crystal, symmetry, case, theory, result
Nb2Ni, "I4/mcm, #140", +2.4% biaxial strain in the (100) plane, HSE06, calculated VBM–CBM gap 0.00 eV
Pt4Al3Ge, Pm, -, r2SCAN, electronic DOS in a window of about ±0.4 eV centered on the Fermi energy 0.314 states/eV per atom; highest phonon frequency at q = 0 for the cell used in the calculation 355.1 cm⁻¹